DFT results

At the Boltzmann equation in PET-MAD, on a structure that the potential relaxed and DFT didn't level, lanthanum oxide iodide (LaOI) (No. 129) (temperature: 300) shows a κ$_C$/(κ$_P$ + κ$_C$) at 300 K (phonon BTE, ML potential) of 2 %, a Γ$_{4ph}$/Γ$_{total}$ of heat-carrying modes (300 K, BTE, ML potential) of 11 % and a phonon mean free path at which the normalized cumulative κ$_L$ reaches 0.5 (BTE with an MLFF, T = 300 K) of 13.2 nm.
At the Boltzmann equation in PET-MAD, on a structure that the potential relaxed and DFT didn't level, PbHg$_2$Te$_2$Br$_2$ (No. 24) (temperature: 300) shows a κ$_C$/(κ$_P$ + κ$_C$) at 300 K (phonon BTE, ML potential) of 24 %, a Γ$_{4ph}$/Γ$_{total}$ of heat-carrying modes (300 K, BTE, ML potential) of 19 % and a phonon mean free path at which the normalized cumulative κ$_L$ reaches 0.5 (BTE with an MLFF, T = 300 K) of 15.1 nm.
According to Boltzmann equation in PET-MAD, on a structure that the potential relaxed and DFT didn't, RbSrBiO$_3$ (No. 164) (temperature: 300) has a κ$_C$/(κ$_P$ + κ$_C$) at 300 K (phonon BTE, ML potential) of 24 %, a Γ$_{4ph}$/Γ$_{total}$ of heat-carrying modes (300 K, BTE, ML potential) of 35 % and a phonon mean free path at which the normalized cumulative κ$_L$ reaches 0.5 (BTE with an MLFF, T = 300 K) of 3.9 nm.
At the Boltzmann equation in PET-MAD, on a structure that the potential relaxed and DFT didn't level, Ca$_3$SeF$_4$ (No. 123) (temperature: 300) shows a κ$_C$/(κ$_P$ + κ$_C$) at 300 K (phonon BTE, ML potential) of 6 %, a Γ$_{4ph}$/Γ$_{total}$ of heat-carrying modes (300 K, BTE, ML potential) of 11 % and a phonon mean free path at which the normalized cumulative κ$_L$ reaches 0.5 (BTE with an MLFF, T = 300 K) of 7.4 nm.